Calculated properties

Task: estimate the r²SCAN result for grain-boundary Bi in fcc Cu (Σ9 asymmetric tilt, planes (111)/(-1-15), axis [1-10]) (one impurity atom per 1.00 nm²) (remark: not checked against measurements).
Answer: free-surface segregation energy from a substitutional site in bulk Cu (negative if bound) (solute at its most stable site on either fracture surface) -3.10 eV

Q: What does r²SCAN give for Mo at the coincidence interface of Cu(111) with N-terminated wurtzite AlN(000-1) (one solute atom per 0.72 nm², matched at 13:9 surface cells, rotated by 13.9°, AlN strained by -2.2% and -2.2%) (remark: not checked against measurements; an idealized interface, with no sites tried inside the AlN; the cell's two interfaces act on each other across the thin layer; the fracture surfaces are metastable; the conductor would break within itself first)?
A: The free-surface segregation energy from a substitutional site in bulk Cu (negative if bound) (solute on the Cu fracture surface) is -0.41 eV.